Simulation summary

| Compound | Space group | System | Functional | Remark | Result |
|---|---|---|---|---|---|
| PdPbF₄ | I4/mcm | electron carriers | HSE06 + SOC | - | Seebeck coefficient at 600 K and a carrier concentration of 1e+18 cm⁻³ -598 uV/K; Seebeck coefficient at 600 K and a carrier concentration of 1e+19 cm⁻³ -401 uV/K; Seebeck coefficient at 600 K and a carrier concentration of 1e+20 cm⁻³ -213 uV/K; Seebeck coefficient at 600 K and a carrier concentration of 1e+21 cm⁻³ -88 uV/K |
| CaLa2S2F4 | I4/mmm | electrons | r²SCAN + SOC | - | Seebeck coefficient at 600 K and a carrier concentration of 1e+18 cm⁻³ -542 uV/K; Seebeck coefficient at 600 K and a carrier concentration of 1e+19 cm⁻³ -345 uV/K; Seebeck coefficient at 600 K and a carrier concentration of 1e+20 cm⁻³ -158 uV/K |
| NiW₂B₂ | Immm | p-type transport | HSE06 + SOC | - | Seebeck coefficient at 600 K and a carrier concentration of 1e+18 cm⁻³ 1 uV/K; Seebeck coefficient at 600 K and a carrier concentration of 1e+19 cm⁻³ 2 uV/K; Seebeck coefficient at 600 K and a carrier concentration of 1e+20 cm⁻³ 12 uV/K; Seebeck coefficient at 600 K and a carrier concentration of 1e+21 cm⁻³ 74 uV/K |
| Ga₂Th | I4₁/amd | electron carriers | HSE06 + SOC | - | Seebeck coefficient at 600 K and a carrier concentration of 1e+18 cm⁻³ -5 uV/K; Seebeck coefficient at 600 K and a carrier concentration of 1e+19 cm⁻³ -15 uV/K; Seebeck coefficient at 600 K and a carrier concentration of 1e+20 cm⁻³ -97 uV/K; Seebeck coefficient at 600 K and a carrier concentration of 1e+21 cm⁻³ -102 uV/K |
| ordered AgBSe₀.₅S₁.₅ | C2 | electron carriers | r²SCAN + SOC | - | Seebeck coefficient at 600 K and a carrier concentration of 1e+18 cm⁻³ -467 uV/K; Seebeck coefficient at 600 K and a carrier concentration of 1e+19 cm⁻³ -273 uV/K; Seebeck coefficient at 600 K and a carrier concentration of 1e+20 cm⁻³ -119 uV/K; Seebeck coefficient at 600 K and a carrier concentration of 1e+21 cm⁻³ -72 uV/K |
| reidite (ZrSiO4) | I41/a | holes | HSE06 + SOC | - | Seebeck coefficient at 600 K and a carrier concentration of 1e+18 cm⁻³ 798 uV/K; Seebeck coefficient at 600 K and a carrier concentration of 1e+19 cm⁻³ 600 uV/K; Seebeck coefficient at 600 K and a carrier concentration of 1e+20 cm⁻³ 403 uV/K; Seebeck coefficient at 600 K and a carrier concentration of 1e+21 cm⁻³ 212 uV/K |
| ordered Na₀.₅Li₂.₅Sn₂ | R3m | p-type transport | HSE06 + SOC | - | Seebeck coefficient at 600 K and a carrier concentration of 1e+18 cm⁻³ -16 uV/K; Seebeck coefficient at 600 K and a carrier concentration of 1e+19 cm⁻³ -16 uV/K; Seebeck coefficient at 600 K and a carrier concentration of 1e+20 cm⁻³ -16 uV/K; Seebeck coefficient at 600 K and a carrier concentration of 1e+21 cm⁻³ -13 uV/K |
| Y3GaC | Pm-3m | holes | HSE06 + SOC | - | Seebeck coefficient at 600 K and a carrier concentration of 1e+18 cm⁻³ -24 uV/K; Seebeck coefficient at 600 K and a carrier concentration of 1e+19 cm⁻³ -21 uV/K; Seebeck coefficient at 600 K and a carrier concentration of 1e+20 cm⁻³ 13 uV/K; Seebeck coefficient at 600 K and a carrier concentration of 1e+21 cm⁻³ 76 uV/K |
| Ba4ZrN4 | P-1 | holes | r²SCAN + SOC | The undoped crystal's own electrons and holes change the coefficient by 10 μV/K or more up to 10¹⁸ per cm³ at 900 K, and the second set's often at heavier doping and lower temperature too. Those values hang on the gap, and on giving electrons and holes the same relaxation time. r2SCAN usually makes a gap too narrow. HSE06 gives these bands a gap of 1.84 eV | Seebeck coefficient at 600 K and a carrier concentration of 1e+18 cm⁻³ 659 uV/K; Seebeck coefficient at 600 K and a carrier concentration of 1e+19 cm⁻³ 461 uV/K; Seebeck coefficient at 600 K and a carrier concentration of 1e+20 cm⁻³ 269 uV/K; Seebeck coefficient at 600 K and a carrier concentration of 1e+21 cm⁻³ 105 uV/K |
| Ba2MoO3F4 | Cc | electrons | HSE06 + SOC | - | Seebeck coefficient at 600 K and a carrier concentration of 1e+18 cm⁻³ -754 uV/K; Seebeck coefficient at 600 K and a carrier concentration of 1e+19 cm⁻³ -555 uV/K; Seebeck coefficient at 600 K and a carrier concentration of 1e+20 cm⁻³ -357 uV/K; Seebeck coefficient at 600 K and a carrier concentration of 1e+21 cm⁻³ -162 uV/K |
| Nb₃NaO₈ | Ibam | electron carriers | HSE06 + SOC | - | Seebeck coefficient at 600 K and a carrier concentration of 1e+18 cm⁻³ -676 uV/K; Seebeck coefficient at 600 K and a carrier concentration of 1e+19 cm⁻³ -478 uV/K; Seebeck coefficient at 600 K and a carrier concentration of 1e+20 cm⁻³ -281 uV/K; Seebeck coefficient at 600 K and a carrier concentration of 1e+21 cm⁻³ -103 uV/K |
| CaAs₂O₆ | P-31m | p-type transport | HSE06 + SOC | The holes are so heavy that they may hop rather than move in bands, which the calculation assumes | Seebeck coefficient at 600 K and a carrier concentration of 1e+18 cm⁻³ 886 uV/K; Seebeck coefficient at 600 K and a carrier concentration of 1e+19 cm⁻³ 688 uV/K; Seebeck coefficient at 600 K and a carrier concentration of 1e+20 cm⁻³ 490 uV/K; Seebeck coefficient at 600 K and a carrier concentration of 1e+21 cm⁻³ 292 uV/K |
| InOF | Fddd | holes | HSE06 + SOC | - | Seebeck coefficient at 600 K and a carrier concentration of 1e+18 cm⁻³ 670 uV/K; Seebeck coefficient at 600 K and a carrier concentration of 1e+19 cm⁻³ 473 uV/K; Seebeck coefficient at 600 K and a carrier concentration of 1e+20 cm⁻³ 289 uV/K; Seebeck coefficient at 600 K and a carrier concentration of 1e+21 cm⁻³ 162 uV/K |
| Al₂CaC₂ | P-3m1 | p-type transport | r²SCAN + SOC | The undoped crystal's own electrons and holes change the coefficient by 10 μV/K or more up to 10¹⁸ per cm³ at 900 K, and the second set's often at heavier doping and lower temperature too. Those values hang on the gap, and on giving electrons and holes the same relaxation time. r2SCAN usually makes a gap too narrow. HSE06 gives these bands a gap of 1.59 eV | Seebeck coefficient at 600 K and a carrier concentration of 1e+18 cm⁻³ 688 uV/K; Seebeck coefficient at 600 K and a carrier concentration of 1e+19 cm⁻³ 490 uV/K; Seebeck coefficient at 600 K and a carrier concentration of 1e+20 cm⁻³ 298 uV/K; Seebeck coefficient at 600 K and a carrier concentration of 1e+21 cm⁻³ 134 uV/K |
| Sr4BiSbO | I4mm | holes | r²SCAN + SOC | The undoped crystal's own electrons and holes change the coefficient by 10 μV/K or more up to 10¹⁸ per cm³ at 900 K, and the second set's often at heavier doping and lower temperature too. Those values hang on the gap, and on giving electrons and holes the same relaxation time. r2SCAN usually makes a gap too narrow. HSE06 gives these bands a gap of 1.11 eV | Seebeck coefficient at 600 K and a carrier concentration of 1e+18 cm⁻³ 518 uV/K; Seebeck coefficient at 600 K and a carrier concentration of 1e+19 cm⁻³ 323 uV/K; Seebeck coefficient at 600 K and a carrier concentration of 1e+20 cm⁻³ 151 uV/K; Seebeck coefficient at 600 K and a carrier concentration of 1e+21 cm⁻³ 42 uV/K |
| In₂O₅P | P-1 | electron carriers | HSE06 + SOC | - | Seebeck coefficient at 600 K and a carrier concentration of 1e+18 cm⁻³ -578 uV/K; Seebeck coefficient at 600 K and a carrier concentration of 1e+19 cm⁻³ -380 uV/K; Seebeck coefficient at 600 K and a carrier concentration of 1e+20 cm⁻³ -194 uV/K; Seebeck coefficient at 600 K and a carrier concentration of 1e+21 cm⁻³ -55 uV/K |